With DD-PBE0 on HSE06 geometries, we obtain for Hg on the Ge site (Hg_Ge) in rutile GeO2 (charge 0, spin 1, about D2h symmetry, nucleus: Ge with 6 O at 1.84 to 1.93 Å, 2.95 Å from the atom with the most spin, mean of 2 alike) a germanium-73 quadrupole coupling constant (QCC) of -28.0 MHz and a spin density integrated over the atom's Voronoi cell of -0.003 electrons. With PBEsol on HSE06 geometries, we obtain for the Ge-Li pair (Ge_Al–Li_Al) in 2H-AlN (charge 0, spin 1/2, about Cs symmetry, nucleus: Ge with 4 N at 1.82 to 1.89 Å, part of the defect, 4.93 Å from the atom with the most spin) a germanium-73 quadrupole coupling constant (QCC) of 20.7 MHz and a spin density integrated over the atom's Voronoi cell of 0.001 electrons.